Compound & System & Functional & Remark & Result \\
\hline
amorphous Al2O3 with 7.2 OH/nm² & reaction O-H* + WOCl4 → O-WOCl3* + HCl at a full inhibitor layer of (dimethylamino)trimethylsilane (bound by SiMe3(NMe2) + H* → SiC3H9* + C2H7N; 2.7 per nm²), less one molecule per cell,, 1.11 nm² of surface per supercell & rev-vdW-DF2//r2SCAN+rVV10 & not checked against measurements; one patch of a glass that a learned potential made; the slab has a lower form & transition-state energy (relative to the separated reactants) -0.60 eV; activation barrier (from the adsorbed state) 0.52 eV; shift of the transition-state energy by the inhibitor (inhibited less uninhibited surface, each at its best site) 0.49 eV; reaction energy (from the separated reactants to the adsorbed products) -1.32 eV; reaction energy (from the separated reactants to the separated products) -1.11 eV \\
clean TiN(100) & reaction [C4H11Si]* + Ru(tmm)(CO)3 → [C4H11Si]Ru(tmm)(CO)2* + CO (Ru(tmm)(CO)3 = tricarbonyl(trimethylenemethane)ruthenium) at a full inhibitor layer of butylsilane (bound by SiH3(nBu) → SiC4H11* + ½ H2; 5.6 per nm²), less one molecule per cell,, 1.78 nm² of surface per supercell & optB88-vdW//r2SCAN+rVV10 & not checked against measurements; from a constrained structure, not a true saddle & transition-state energy (relative to the separated reactants) 4.10 eV; activation barrier (from the adsorbed state) 4.81 eV \\
Cu (111), bare & reaction HfCp2Me2 → HfC11H13* + CH3* (HfCp2Me2 = bis(cyclopentadienyl)dimethylhafnium) at a full inhibitor layer of acetic acid (bound by AcOH → C2H3O2* + ½ H2; 6.7 per nm²), less one molecule per cell,, 1.48 nm² of surface per supercell & r2SCAN+rVV10 & not checked against measurements; an unconfirmed saddle; the inhibitors move aside, over an unknown barrier & transition-state energy (relative to the separated reactants) 1.30 eV; activation barrier (from the adsorbed state) 1.89 eV; shift of the transition-state energy by the inhibitor (inhibited less uninhibited surface, each at its best site) 1.63 eV \\
amorphous SiO2 with 4.1 OH/nm² & reaction Ru(tmm)(CO)3 → Ru(tmm)(CO)2* + CO (Ru(tmm)(CO)3 = tricarbonyl(trimethylenemethane)ruthenium) at a full inhibitor layer of (dimethylamino)dimethyl(3,3,3-trifluoropropyl)silane (bound by SiMe2(C2H4CF3)(NMe2) + H* → SiC5H10F3* + C2H7N; 2.1 per nm²), less one molecule per cell,, 1.45 nm² of surface per supercell & rev-vdW-DF2//r2SCAN+rVV10 & not checked against measurements; one patch of a glass that a learned potential made; the slab has a lower form & transition-state energy (relative to the separated reactants) 1.28 eV; activation barrier (from the adsorbed state) 1.88 eV; shift of the transition-state energy by the inhibitor (inhibited less uninhibited surface, each at its best site) 0.19 eV; reaction energy (from the separated reactants to the adsorbed products) 1.06 eV; reaction energy (from the separated reactants to the separated products) 1.15 eV \\
W (110), bare & reaction Hf(MeCp)2Me(OMe) → Hf(MeCp)2(OMe)* + Me* (Hf(MeCp)2Me(OMe) = methoxo(methyl)bis(methylcyclopentadienyl)hafnium) at a full inhibitor layer of butanethiol (bound by BuSH → C4H9S* + ½ H2; 6.1 per nm²), 1.48 nm² of surface per supercell & rev-vdW-DF2//r2SCAN+rVV10 & not checked against measurements; from a constrained structure, not a true saddle & transition-state energy (relative to the separated reactants) 7.43 eV; activation barrier (from the adsorbed state) 7.92 eV; shift of the transition-state energy by the inhibitor (inhibited less uninhibited surface, each at its best site) 9.97 eV \\
Rh (111), bare & reaction Ru(EtCp)2 → C14H17Ru* + H* (by C-H scission; Ru(EtCp)2 = bis(ethylcyclopentadienyl)ruthenium) at a full inhibitor layer of butanethiol (bound by BuSH → C4H9S* + ½ H2; 7.0 per nm²), less one molecule per cell,, 0.99 nm² of surface per supercell & optB88-vdW//r2SCAN+rVV10 & not checked against measurements; a higher saddle may lie on the way; its electronic state is in doubt; r2SCAN+rVV10's magnetism here may be an artefact; the reference layer relaxed to a lower form & transition-state energy (relative to the separated reactants) 3.10 eV; activation barrier (from the adsorbed state) 4.03 eV; shift of the transition-state energy by the inhibitor (inhibited less uninhibited surface, each at its best site) 4.47 eV \\
amorphous HfO2 with 6.7 OH per nm² & reaction O-[C2H6ClSi]* + Hf(NMe2)4 → O-Hf(NMe2)3* + [C2H6ClSi]NMe2 (Hf(NMe2)4 = tetrakis(dimethylamido)hafnium) at a full inhibitor layer of dichlorodimethylsilane (bound by SiMe2Cl2 + H* → SiC2H6Cl* + HCl; 3.3 per nm²), less one molecule per cell,, 1.19 nm² cell & rev-vdW-DF2//r2SCAN+rVV10 & not checked against measurements; an unconfirmed saddle; one patch of a glass that a learned potential made & transition-state energy (relative to the separated reactants) 1.14 eV; activation barrier (from the adsorbed state) 1.74 eV \\
(0001)-oriented hexagonal La2O3 with a hydroxyl-terminated surface carrying 10.0 OH sites per nm² & reaction Ru(tmm)(CO)3 → RuC7H6O3* (in which the surface's O-H bond parts; Ru(tmm)(CO)3 = tricarbonyl(trimethylenemethane)ruthenium) at a full inhibitor layer of butanethiol (bound by BuSH + OH* → C4H9S* + H2O; 5.8 per nm²), less one molecule per cell,, 1.20 nm² of surface per supercell & optB88-vdW//r2SCAN+rVV10 & not checked against measurements; a higher saddle may lie on the way; an unconfirmed saddle; the slab has a lower form; the surface has many forms, and lower ones may exist & transition-state energy (relative to the separated reactants) 1.59 eV; activation barrier (from the adsorbed state) 2.45 eV; shift of the transition-state energy by the inhibitor (inhibited less uninhibited surface, each at its best site) 1.81 eV \\
wurtzite CoO(0001) with 5.7 bridging OH per nm² (a model of native cobalt oxide) & reaction C3H9OSi* + H2 → C3H10OSi + H* at a full inhibitor layer of (dimethylamino)trimethylsilane (bound by SiMe3(NMe2) + H* → SiC3H9* + C2H7N; 2.8 per nm²), 1.40 nm² of surface per supercell & optB88-vdW//r2SCAN+rVV10 & r2SCAN+rVV10 missed its lab check on layers' densities and losses; this method nearly closes the oxide's gap & transition-state energy (relative to the separated reactants) 0.63 eV; largest barrier from a minimum on the path itself 0.48 eV; reaction energy (from the separated reactants to the adsorbed products) 0.48 eV; reaction energy (from the separated reactants to the separated products) 1.59 eV; desorption energy of the gaseous product 1.10 eV \\
pristine cubic TaN(100), distorted & reaction Ta(NMe2)5 → Ta(NMe2)4* + NMe2* (Ta(NMe2)5 = pentakis(dimethylamido)tantalum) at a full inhibitor layer of bis(dimethylamino)dimethylsilane (bound by SiMe2(NMe2)2 → SiC4H12N* + C2H6N*; 1.3 per nm²), 1.54 nm² of surface per supercell & rev-vdW-DF2//r2SCAN+rVV10 & not checked against measurements; from a constrained structure, not a true saddle; its electronic state is in doubt; the ideal slab's distortion is peculiar to this cell & transition-state energy (relative to the separated reactants) 0.77 eV; activation barrier (from the adsorbed state) 1.53 eV; shift of the transition-state energy by the inhibitor (inhibited less uninhibited surface, each at its best site) 2.79 eV \\
hydroxylated monoclinic ZrO2(-111), with 4.5 bridging OH per nm², carrying the product of Mo(PhEt)2 → Mo(PhEt)* + PhEt & reaction Mo(PhEt)* + H2 → Mo(H2)* + PhEt (with the co-reactant's H-H bond parted), 1.33 nm² of surface per supercell & r2SCAN+rVV10 & not checked against measurements; a lower path may exist; a spin crossing wasn't calculated; the precursor's own reaction is doubtful; the products lie above the transition state; the saddle covers only an earlier part of the step & transition-state energy (relative to the separated reactants) 0.02 eV \\
amorphous Si3N4 with 4.3 NH2 and 4.3 NH per nm² & reaction Mo(CO)6 → Mo(CO)5* + CO at a full inhibitor layer of octylphosphonic acid (bound by OctPO3H2 + NH2* → PC8H18O3* + NH3; 4.3 per nm²), less one molecule per cell,, 1.16 nm² cell & optB88-vdW//r2SCAN+rVV10 & not checked against measurements; a structure isn't fully relaxed; from a constrained structure, not a true saddle; its edge-sharing tetrahedra may be unusually reactive; one patch of a glass that a learned potential made; the reference layer relaxed to a lower form; the slab has a lower form & transition-state energy (relative to the separated reactants) 5.38 eV; activation barrier (from the adsorbed state) 6.04 eV; shift of the transition-state energy by the inhibitor (inhibited less uninhibited surface, each at its best site) 4.95 eV \\